According to r2SCAN, Pb4SnSe5 (R-3m, No. 166) has a heat of formation of -0.63 eV per atom.